Computed values

compound	symmetry	case	method	remark	result
intermediate of the gas-phase ligand exchange Rh(acac)(cod) + Al(CH3)2Cl → Rh(cod)Cl + Al(acac)(CH3)2	-	singlet, with both the old and the new bonds; acac: acetylacetonate, cod: 1,5-cyclooctadiene	r²SCAN-D4//ωB97X-D3(BJ)	not checked against measurements	H_rel (298 K, separated reactants as zero) -98.9 kJ mol⁻¹
amorphous gallium-zinc oxide (2:1 Ga:Zn)	-	Ga atom (bonded to 4 O; 3.63 Å from the defect) at interstitial H (charge -1; as H on metal; nearest metals Ga at 1.6 Å, Zn at 1.9 Å, Ga at 3.0 Å, Ga at 3.3 Å and Ga at 3.6 Å)	r²SCAN	such values missed their lab check; a learned potential made the glass; usually not the lowest form at this charge; includes a lasting rearrangement of the glass	⁷¹Ga quadrupole coupling C_Q (eQV_zz/h) 11.7 MHz; η (EFG) 0.68
TiC	Fm-3m	interstitial rhenium diffusion	r²SCAN	not checked against measurements	barrier to long-range 3D migration 1.26 eV; transition-state solution energy of Re, highest saddle, vs. elemental bulk Re 10.18 eV; energy of the true interstitial relative to the lowest-energy configuration, in which it occupies a host site 0.72 eV; diffusion barrier between interstitial sites, excluding paths that rest on a host atom's site 1.33 eV
the first transition state in the aqueous cleavage of the Si-C bond of Si(OH)F2-CH2SiH3 (a cluster model of SiC or SiCO) by two HF	-	3 further explicit waters, etchant at 1 mol/L, its parts already together, associative path; at this point: Si-F forms and 4 H transfers	B3LYP-D4/C-PCM	-	r(Si–C_leaving) 1.845 Å; imaginary frequency magnitude 234 cm^-1; Si-F distance (forming bond) 2.134 Å; angle θ between the incipient bond and the bond to the leaving group (LG) 84 degrees
H(ads) on CoSi(100) with Co/Si termination and 6.0 I(ads) per nm² already present	-	A = 1.17 nm²	rev-vdW-DF2	this method missed its lab check on clean surfaces	formation energy relative to H2(g) -0.15 eV; ΔE_ads relative to the clean surface (positive = weaker adsorption) 0.07 eV
clean GaN(10-10) surface	-	ordered monolayer of the sulfonic acid C18H38O3S (R-SO3H → RSO3* + H*, R = octadecyl, H* on a surface anion)	optB88-vdW on rev-vdW-DF2 geometries	this kind of calculation missed its lab check	grafting density σ with minimum energy per molecule (σ = 2.43, 3.04 or 4.06) 3.04 molecules/nm²
an extra Sr atom in hydrogenated amorphous silicon, with 10% H	-	charge 0, mean over cells' lowest sites	PBEsol on r²SCAN geometries	not checked against measurements; a learned potential made the glass; the glass settled further in some cells; this method may prefer other sites	solution energy referenced to bulk Sr -1.90 eV; dissolution energy with respect to a free Sr atom -3.71 eV
dissociation of adsorbed CH2CCH2O into adsorbed CH2CCH2 and O on Co(0001)	-	-	RPBE//rev-vdW-DF2	-	activation energy (Ea) relative to the adsorbed reactant state 0.50 eV
amorphous 1:1:4 indium-gallium-zinc oxide	-	O atom (bonded to 1 Ga and 2 Zn; 1.94 Å from the defect) at interstitial H (charge -1; as a hydroxyl; nearest metals Zn at 2.5 Å, Zn at 2.5 Å, Zn at 2.5 Å, Zn at 2.8 Å and Ga at 3.2 Å)	r²SCAN	such values missed their lab check; a learned potential made the glass; it may ionize in a larger cell; metals trap two of the electrons, and in HSE06 such forms are almost never as stable as charge +1	nuclear quadrupole coupling constant C_Q of ¹⁷O 3.09 MHz; η (EFG) 0.35
rutile GeO2	-	Mo_Ge center, spin-polarized, total moment 2 μB at charge state 0 and 3 μB at charge state -1	r²SCAN + one-dimensional multiphonon theory with HSE06 coupling	one charge would lose its carrier to a band; other routes probably dominate; such values missed their lab check badly, and real capture can be far faster	direct MPE hole capture cross section at 300 K (initial charge -1) 4.4e-23 cm²
a Si vacancy with added 2 H near the interface of SiO2 on Si0.75Ge0.25(001) strained to Si	-	3.5 Å into the Si0.75Ge0.25 from interface 1	HSE06	one site in one model; one charge is only metastable; this method missed its lab check	Fermi level position above the Si0.75Ge0.25 VBM where the stable charge state changes between -1 and -2 0.98 eV
SiH2Cl adsorbate on the silicon-terminated (110) face of Mo3Si already covered by 8.9 additional silicon atoms per square nanometer	-	A = 1.35 nm²	rev-vdW-DF2	-	adsorbate net charge from Bader charge analysis -0.33 e; Δφ on adsorption 0.14 eV; upper end of the adsorbate's harmonic vibrational spectrum 2075 cm^-1